DFT results

zinc-doped wurtzite BeO (8.33% of cation sites), unstressed, disorder represented by a single Be$_{44}$Zn$_4$O$_{48}$ quasirandom cell / LDA (remark: not checked against measurements) / longitudinal sound speed along c at open circuit: 11.47 km/s
IrPdB in Fdd2, crystal structure from r2SCAN, cell edges c, a, b in order of increasing length / LAK + Boltzmann transport with a constant mean free path (remark: the same calculation in r2SCAN missed its lab check) / apparent carrier density from the size of the mean Hall coefficient at 295 K: 3.98 ×10²² cm⁻³ / Hall mobility at 295 K per nm of mean free path: 0.919 cm²/(V s)
the gas-phase dissociative ionization e⁻ + Mo(NtBu)F → MoF⁺ + NtBu + 2 e⁻ / r2SCAN-D4//ωB97X-D3(BJ) (remark: not checked against measurements) / thermochemical threshold energy at 0 K: 12.97 eV
AlHBr$_2$(ads) → AlBr$_2$(ads) + H(ads) on Al-terminated γ-TiAl(110) / rev-vdW-DF2 (remark: this method missed its lab check) / activation barrier from the adsorbed reactant: 0.12 eV / energy of the transition state relative to the gas-phase reactant: -1.98 eV
second saddle point on the path by which HF and H$_3$O⁺ together cleave the Si–O bond of the SiO$_2$ model compound Si(OH)$_3$-OSi(OH)$_3$ in water, 3 further explicit waters, etchant at 1 mol/L, its parts already together, associative path; at this point: 2 H transfers / ωB97M-V/SMD//B3LYP-D4 / Si-O Wiberg bond order (bond to the leaving group): 0.63 / intrinsic atomic orbital charge on the central Si: 1.92 e / intrinsic atomic orbital charge on the leaving O: -1.02 e
Hf(OMe)4 adsorbed on bare TiN(100), coverage 0.86 × 10¹⁴ cm⁻², molecular state / r2SCAN+rVV10 / deformation energy of the surface: 0.68 eV / deformation energy of the adsorbate: 2.93 eV / interaction energy of the deformed adsorbate and surface: -7.37 eV / nonlocal dispersion term of the adsorption energy: -0.99 eV
Ru(0001) (clean surface), reaction Ru(tmm)(CO)3 → C7H5O3Ru* + H* (by C-H scission; Ru(tmm)(CO)3 = tricarbonyl(trimethylenemethane)ruthenium) at a full inhibitor layer of (dimethylamino)trimethylsilane (bound by SiMe3(NMe2) → SiC5H14N* + ½ H2; 1.9 per nm²), slab cell with a surface area of 1.57 nm² / optB88-vdW//r2SCAN+rVV10 (remark: not checked against measurements; the inhibitors move aside, over an unknown barrier; the top may be a constrained point on the way into the layer) / transition-state energy (relative to the separated reactants): 0.71 eV / shift of the transition-state energy by the inhibitor (inhibited less uninhibited surface, each at its best site): 3.43 eV
anatase TiO2 with 2 Bi for Ti and 1 O vacancy in 12 formula units, lowest arrangement found, stress-free / r2SCAN+rVV10 (remark: this method missed its lab check; the rutile cell is partly reconstructed; the rutile cell can't hold a distortion that may lower it; the anatase cell is partly reconstructed; these methods wrongly put other TiO2 phases below rutile) / energy relative to the rutile phase: -51.5 meV per formula unit
chlorine-terminated Si(001)-2×1 surface, reaction GeH4(g) + Cl* → GeH3* + HCl(g) (exchange with a surface group; the two bonds swap partners) at a surface Ge atom next to Si, lateral cell area of 2.36 nm² / HSE06-D3(BJ)//r2SCAN+rVV10 (remark: not checked against measurements) / activation barrier (from the adsorbed state): 1.48 eV / transition-state energy (relative to the separated reactants): 1.29 eV / reverse barrier (from the adsorbed products): 1.21 eV
reaction Ru(PF3)* → Ru* + PF3* on Ru/Si-terminated CsCl-type RuSi(110) / rev-vdW-DF2 (remark: the saddle has no imaginary mode on a rigid slab; the surface itself rearranges; an earlier saddle may be higher) / Ru-P distance in the transition state (breaking bond): 3.15 Å / net Bader charge on the adsorbate in the transition state: -0.91 e / zero-point correction to the forward barrier: 0.01 eV
β-gallium(III) oxide in C2/m, C–H complex ($\mathrm{C_{O}}$–$\mathrm{H_{i}}$), charge +1, at a 3-fold site of O, C1 symmetry, local vibrational mode: the 2nd highest of 4, a bend or wag of H across its bond to O / PBEsol at r2SCAN's lattice / harmonic wavenumber (80-site cell, one k-point): 1367 cm-1
amorphous SiO2 with 4.1 OH per nm², reaction O-[C3H9Si]* + MoO2Cl2 → O-MoOCl2(O[C3H9Si])* at a full inhibitor layer of hexamethyldisilazane (bound by SiMe3(NHSiMe3) + H* → SiC3H9* + SiC3H11N; 2.8 per nm²), 1.45 nm² cell, gas at 10 Pa / transition-state theory on ωB97M-V//r2SCAN+rVV10 (remark: not checked against measurements; one patch of a glass that a learned potential made; the product can fall back, so it assumes a further step that takes 1 s; the slab has a lower form; with estimated vibrations) / log10 of the net rate per site in s⁻¹, ignoring competing reactions (250 °C): -11.4 / log10 of the net rate per site in s⁻¹, ignoring competing reactions (400 °C): -11.8 / log10 of the net rate per site in s⁻¹, ignoring competing reactions (550 °C): -12.2